Calculated properties

We ran r2SCAN shifted to the HSE06 gap on Al2As2O7Ra (R32) and found that its E_onset (direct absorption, α = 1/μm) is 5.78 eV, its calculated absorption threshold measured from the band-gap energy is 0.04 eV, its E_onset (direct absorption, α = 10/μm) is 5.80 eV, its linear absorption coefficient (direct transitions, 589 nm) is 0.00 per μm and its theoretical maximum power conversion efficiency of a 0.5 μm thick solar cell from direct absorption is 0.0 %.

When the radium calcium tin oxide Ra3CaSn2O6 (P-3m1) is calculated with DFT-r2SCAN, the heat of formation is -2.46 eV/atom.

When intermetallic La2NiGa10 (I4/mmm) is calculated with DFT-r2SCAN, the Ga–Ga nearest-neighbor distance is 2.44 Å, the minimum Ni–Ga interatomic distance is 2.51 Å and the minimum La–Ga interatomic distance is 3.24 Å.

We ran DFT-r2SCAN on intermetallic Sc5RhPt2 (Pbam) and found that its calculated band gap is 0.00 eV.